compound	symmetry	method	remark	heat of formation [eV/atom]
ScW<sub>2</sub>B<sub>6</sub>	P6/mmm	DFT-r2SCAN	-	-0.48
Y<sub>3</sub>LuB<sub>4</sub>	Cm	WC	doubtful: it includes the strain energy of another functional's geometry	-0.44
La<sub>3</sub>CoSn	Pm-3m	mBEEF	-	-0.53
Hg<sub>3</sub>Se<sub>2</sub>Te	Imm2	optB88-vdW	-	-0.14
Ba<sub>3</sub>ZnO<sub>4</sub>	R-3c	DFT-r2SCAN	-	-2.50
CdZn<sub>4</sub>S<sub>5</sub>	R3m	PET-OMat-S (machine-learned potential)	-	-0.77
BiGa<sub>3</sub>Te<sub>6</sub>	R3m	r2SCAN+rVV10	-	-0.21
ZnHgSe<sub>2</sub>	Cm	DFT-PBEsol	-	-0.43